1. bare Mo(110) surface, MoO2Cl2 adsorbed on a full inhibitor layer of tris(dimethylamino)(methyl)silane (bound by SiMe(NMe2)3 → SiC5H15N2* + C2H6N*; 1.3 per nm²), less one molecule per cell,, lateral cell area: 1.54 nm²: r2SCAN+rVV10 shortest distance from the molecule's Mo to the surface's Mo 2.37 Å, shortest distance from the molecule's O to the surface's Mo 1.99 Å, height of the precursor's Mo above the undisturbed layer's top heavy atom -1.7 Å, net Bader charge of the adsorbed molecule -2.24 e